DFT results

BLYP run on CoLaN₃ (P1̄), (100) surface, 4.0 Å film (remark: doubtful: it includes the strain energy of another functional's geometry) finished: surface energy = 0.48 J/m2
BEEF-vdW run on Mo₃W₄ (C2/m), (001) surface, 15.6 Å film finished: calculated band gap = 0.00 eV
GGA-PBEsol run on BeZn2Te3 (P3m1) finished: bulk modulus = 53 GPa
LDA run on SnPtS (Pca2₁), neutral xenon interstitial defect, 24-atom cell, from the pure elements (remark: doubtful: it includes the strain energy of another functional's geometry) finished: defect formation energy = 8.00 eV
r²SCAN run on CuLaMg₄ (P6̄2m) finished: density of states within about 0.4 eV of the Fermi level = 0.604 states/eV per atom
HSE12s run on CuPdPt₂Sc₄ (R3̄m), platinum-site silver, 1 in 8 finished: density of states within about 0.4 eV of the Fermi level = 0.483 states/eV per atom
r2SCAN+rVV10 run on MnCaF₆ (C2/m), (010) surface, 8.6 Å film finished: largest spin moment on one atom = 2.533 μB
r²SCAN run on RbO₂F₂ (C2/m), (010) surface, 6.6 Å film (remark: doubtful: the cells may differ in a second way, such as a distortion that only some of them made, so their differences needn't come from the stated change) finished: work function = 5.98 eV